DFT results

Sn4In2CuAu (P3m1), neutral tin-on-copper antisite, 32-atom supercell
functional: PBEsol
density of states N(E) averaged over approximately EF ± 0.4 eV: 0.418 states/eV per atom

Al7AuSr2 (P4mm), neutral strontium self-interstitial, 40-atom supercell
functional: PBEsol
density of states N(E) averaged over approximately EF ± 0.4 eV: 0.311 states/eV per atom

MgPt5Ag2 (C2/m), neutral Mg vacancy, 32-atom cell
functional: r2SCAN
density of states N(E) averaged over approximately EF ± 0.4 eV: 0.621 states/eV per atom

PdTi5Sb2 (C2/c), substitutional hafnium impurity at the titanium site (6-fold site), sublattice concentration 1/20
functional: mBEEF
density of states N(E) averaged over approximately EF ± 0.4 eV: 1.128 states/eV per atom

ordered Zr0.25Ti0.75Se2 (P-3m1)
functional: r2SCAN+D3(BJ)
density of states N(E) averaged over approximately EF ± 0.4 eV: 0.243 states/eV per atom
mixing energy relative to TiSe2 and ZrSe2 in the P-3m1 structure: 16.48 meV per atom

Ni6Pt2FeMn3 (Pmm2)
functional: r2SCAN
density of states N(E) averaged over approximately EF ± 0.4 eV: 0.553 states/eV per atom
near-EF spin polarization: -22.65 %
largest local spin magnetic moment μ_spin: 3.727 μ_B

NiIr2La2 (C2/m), substitutional platinum impurity at the iridium site, sublattice concentration 1/12
functional: BEEF-vdW
density of states N(E) averaged over approximately EF ± 0.4 eV: 0.674 states/eV per atom

ordered Mn3Si0.75Ge0.25 (Pm-3m)
functional: r2SCAN
remark: doubtful: the cells may be in different spin or electronic states, so their differences needn't come from the stated change
density of states N(E) averaged over approximately EF ± 0.4 eV: 0.529 states/eV per atom
near-EF spin polarization: 98.57 %
largest local spin magnetic moment μ_spin: 3.079 μ_B
mixing energy relative to Mn3Ge and Mn3Si in the Fm-3m structure: -65.03 meV per atom

Cd2Fe7MnTa2 (Pm)
functional: r2SCAN
density of states N(E) averaged over approximately EF ± 0.4 eV: 0.695 states/eV per atom
near-EF spin polarization: -14.07 %
largest local spin magnetic moment μ_spin: 2.204 μ_B

Ti5Sn3 (P63/mcm)
functional: HSE12s
density of states N(E) averaged over approximately EF ± 0.4 eV: 0.530 states/eV per atom

Ti3MoAl2 (P-3m1), neutral Al vacancy, 54-atom cell
functional: r2SCAN+SOC
density of states N(E) averaged over approximately EF ± 0.4 eV: 0.575 states/eV per atom

ZrNi4Ga (F-43m), neutral Ga vacancy, 24-atom cell
functional: HSE06
density of states N(E) averaged over approximately EF ± 0.4 eV: 0.560 states/eV per atom